DFT results

## O-covered Ir(111) (0.25 ML, fcc sites, 2×2), F atom (in a molecule with no bond to the surface; bonded to Cl; F-Cl 1.66 Å) of intact adsorbed ClF3, surface coverage 0.98 nm⁻²
PBEsol ΔSCF on r2SCAN+rVV10 geometries results
remark: not checked against measurements; partly dissociated, with a bond stretched by over 18%; at best metastable, as a reacted form is lower; a charge-transfer final state, so the main line may lie higher
ΔEB(F 1s) vs. ClF₃(g) (F bound to Cl, 1.71 Å from its heavy neighbor) after adding the work function Φ of the adsorbate-free surface: -2.79 eV

## pristine molybdenum (110) substrate, F atom (bonded to 3 Mo of the surface; one of 2 alike) of reacted XeF2 (split into Xe (on Mo) and 2 × F (on Mo)), surface coverage 0.89 nm⁻²
r2SCAN ΔSCF on r2SCAN+rVV10 geometries results
remark: not checked against measurements; other products may be lower
F 1s binding energy shift relative to F bonded to Xe in gas-phase XeF₂ (work function of the adsorbate-free surface added): -2.02 eV
initial-state contribution to the fluorine 1s chemical shift from fluorine bonded to xenon in XeF₂ vapour, corrected by adding the adsorbate-free substrate's work function: 0.96 eV
electronic relaxation part of the work-function-corrected fluorine 1s XPS shift vs. F attached to Xe in XeF₂ vapour (Φ of the adsorbate-free surface added): -2.98 eV

## amorphous HfO₂ with a surface OH density of 6.7 nm⁻², F atom (bonded to B, and to Hf of the surface) of intact adsorbed BF3, surface coverage 0.84 nm⁻²
PBEsol ΔSCF on r2SCAN+rVV10 geometries results
remark: not checked against measurements; one small patch, and a learned potential made the glass; a bond of the surface opens
F 1s core-electron binding energy shift (ΔCEBE) relative to F bound to B in an isolated BF₃ molecule: -4.14 eV

## clean RuAl(110), F atom (bonded to C; one of 6 alike) of intact adsorbed hexafluorobutadiene, surface coverage 1.00 nm⁻²
RPBE ΔSCF on r2SCAN+rVV10 geometries results
remark: not checked against measurements; at best metastable, as a reacted form is lower
ΔEB(F 1s) vs. C₄F₆(g) (F bound to C, 1.31 Å from its heavy neighbor) after adding the work function Φ of the adsorbate-free surface: -4.06 eV

## Si(100)(2×1) with 0.5 ML OH and 0.5 ML H paired on each dimer, with OH confined to one side of the row, F atom (bonded to Si of the surface) of reacted hexafluorobutadiene (split into C4F5 (on Si) and F (on Si)), surface coverage 0.85 nm⁻²
HSE06 ΔSCF on r2SCAN+rVV10 geometries results
remark: not checked against measurements; other products may be lower
F 1s BE relative to that of F bound to C in C₄F₆ vapor (1.35 Å from the adjacent heavy atom): -3.66 eV

## anatase titanium dioxide (space group I4₁/amd), Y-F pair (Y_Ti–F_O), charge 0, atom: F with 2 Ti at 2.15 to 2.17 Å, 1 Y at 2.25 Å and 6 O at 2.67 to 2.73 Å, part of the defect
PBEsol ΔSCF on r2SCAN geometries results
remark: such values missed their lab check, which had only other elements
F 1s core-level binding energy shift relative to substitutional F on the O site in charge state +1: -0.32 eV

## monoclinic zirconia, F-Al pair (Fᵢ–Al_Zr), charge -2, on the O site with 3 Zr at 2.05 to 2.16 Å, atom: F with 3 Zr at 2.16 to 2.45 Å, 7 O at 2.39 to 2.77 Å and 1 Al at 2.74 Å, part of the defect
PBEsol ΔSCF on r2SCAN geometries results
remark: such values missed their lab check, which had only other elements
F 1s core-level binding energy shift relative to substitutional F on the O site in charge state +1: -1.70 eV

## alpha-quartz silica (space group P3₂21), F-As pair (Fᵢ–As_Si), charge 0, atom: F with 1 As at 1.77 Å, part of the defect
PBEsol ΔSCF on r2SCAN geometries results
remark: such values missed their lab check, which had only other elements
F 1s core-level binding energy shift relative to substitutional F on the O site in charge state +1: -5.21 eV

## pristine ruthenium (0001) substrate, F atom (bonded to Si; one of 2 alike) of intact adsorbed SiF2, surface coverage 0.99 nm⁻²
PBEsol ΔSCF on r2SCAN+rVV10 geometries results
remark: not checked against measurements
F 1s binding energy shift relative to F bonded to Si in gas-phase SiF₂ (work function of the adsorbate-free surface added): -2.93 eV

## hydroxylated α-Al2O3(0001), with 15.3 bridging OH per nm², F atom (bonded to Nb; accepting an H bond from O; one of 5 alike) of intact adsorbed NbF5, coverage 0.73 per nm²
r2SCAN ΔSCF on r2SCAN+rVV10 geometries results
remark: not checked against measurements; a bond of the surface opens; less sure, as electrons probably drifted into a level that the hole pulls down
F 1s BE relative to that of F bound to Nb in NbF₅ vapor (1.84 Å from the adjacent heavy atom): -3.20 eV
final-state (screening) part of the F 1s shift (relative to F bonded to Nb in gaseous NbF5, 1.84 Å from its heavy neighbour): -1.12 eV

## bare W(110), F atom (bonded to W of the surface) of reacted hexafluorobutadiene (split into 3 × F (on W) and C4F3 (on W)), coverage 0.88 per nm²
RPBE ΔSCF on r2SCAN+rVV10 geometries results
remark: not checked against measurements; other products may be lower
ΔEB(F 1s) vs. C₄F₆(g) (F bound to C, 1.31 Å from its heavy neighbor) after adding the work function Φ of the adsorbate-free surface: -6.11 eV

## Si0.5Ge0.5(100)-(2×1), with one H on each dimer atom, F atom (bonded to Si of the surface; one of 2 alike) of reacted F2 (split into 2 × F (on Si)), coverage 0.82 per nm²
HSE06 ΔSCF on r2SCAN+rVV10 geometries results
remark: not checked against measurements; one random arrangement of the alloy; other products may be lower
F 1s binding energy shift relative to F bonded to F in gas-phase F₂: -6.13 eV